Computed values

| compound | case | functional | remark | net spin moment (charge state +2) [μB] | length of the Zn atom's shortest bond, to O (charge state +2) [Å] | intrinsic atomic orbital (IAO) charge of the Zn atom (charge state +2) [e] |
|---|---|---|---|---|---|---|
| Hf-site Zn near the a-HfO2/a-InGa3Zn2O8 interface | interface 2, depth 5.6 Å into a-HfO2, 7 oxygen neighbors | DFT-HSE06 | one site in one model | 0.00 | 1.908 | 1.53 |